- SnS<sub>2</sub> (Fd-3m), antimony incorporated on the tin sublattice (Sb<sub>Sn</sub>): r2SCAN with HSE06 band edges unpaired-spin count for q = +1 0.00, unpaired-spin count for q = 0 1, unpaired-spin count for q = -1 0.00
- SrO3 (Aea2), F on O's site, site 8b at 0.12 0.14 0.62, in equilibrium with the phases into which the crystal would decompose: r2SCAN with HSE06 band edges (remark: further charges may be stable; Its formation energy is below zero at every Fermi level, so either the crystal takes up this defect in bulk, or a competing phase that would limit it isn't listed) defect formation energy at the valence band maximum (q = 0) -0.38 eV, defect formation energy at the valence band maximum (q = -1) 1.34 eV